First-principles data

At the r2SCAN level, a (101)-oriented ScPtGa surface [Pnma] shows a surface energy of 1.4 J/m2.
According to r2SCAN, the (101) surface of Mg4Ni2GeO8 [I4/mmm] has a surface energy of 2.4 J/m2.
At the r2SCAN+U level, a (11-20)-oriented CdMnO3 surface [R-3c] shows a surface energy of 1.1 J/m2.
According to r2SCAN, a (12-32)-oriented Zr3O surface [R-3m] has a surface energy of 1.9 J/m2.